* Ce2U2B3C5 [Pmm2]: SevenNet-0 (machine-learned potential) isotropic shear modulus μ (Hill approximation) 69.99 GPa, VRH-averaged elastic modulus E 181.2 GPa, frequency of the highest optical mode at Γ in the computed cell 1029 cm⁻¹, Poisson's ratio from the Hill-averaged bulk and shear moduli 0.295, polycrystalline longitudinal elastic wave velocity vl 4.998 km s⁻¹, polycrystalline shear wave velocity 2.696 km s⁻¹
* Pt2PdNi3 [P3m1, #156], (11-20) surface, 5.3 Å film: DFT-PBEsol calculated bandgap 0.00 eV
* La2AgAu3Sn4 [P-4m2, #115], neutral gold vacancy (5-fold site), 30-atom cell: DFT-r2SCAN D(E) averaged from about 0.4 eV below to about 0.4 eV above EF 0.400 states/eV per atom
* Fe3CoAl4 [P4/mmm, #123], indium-for-aluminum substitution (next to 4 Co and 4 Fe), 1 in 16: DFT-PBEsol D(E) averaged from about 0.4 eV below to about 0.4 eV above EF 0.947 states/eV per atom, spin polarization near EF -51.21 %, net spin magnetic moment per cell 7.69 μB, largest single-site spin moment (m_max) 0.731 μB